Y4C7 in P2_1/c, no. 14 by r2SCAN meta-GGA -> single-axis rms displacement u_rms (Y, 298 K) 0.070 Å, single-axis rms displacement u_rms (C, 298 K) 0.080 Å
AgRhF4 in P2_1/c, no. 14 by r²SCAN+SOC (remark: The undoped crystal's own electrons and holes change the coefficient by 10 μV/K or more up to 10¹⁸ per cm³ at 600 K and up to 10¹⁹ at 900 K, and the second set's often at heavier doping and lower temperature too. Those values hang on the gap, and on giving electrons and holes the same relaxation time. r2SCAN usually makes a gap too narrow. HSE06 gives these bands a gap of 2.27 eV) -> undoped Seebeck coefficient along the best-conducting direction at 600 K 424 uV/K, undoped Seebeck coefficient along the best-conducting direction at 900 K 202 uV/K, 600 K undoped thermopower along the axis of second-highest σ -182 uV/K, 900 K undoped thermopower along the axis of second-highest σ -179 uV/K, Seebeck coeff. (intrinsic, 3rd most conductive direction, 600 K) 57 uV/K, Seebeck coeff. (intrinsic, 3rd most conductive direction, 900 K) 119 uV/K
Sr2La2MgTi3O12 in P1, no. 1 by r2SCAN meta-GGA -> cell volume per atom 12.1 Å³ per atom
Ba2Lu2O5 in Ima2, no. 46 by r2SCAN meta-GGA -> single-axis rms displacement u_rms (Ba, 0 K) 0.037 Å, single-axis rms displacement u_rms (Lu, 0 K) 0.031 Å, single-axis rms displacement u_rms (O, 0 K) 0.063 Å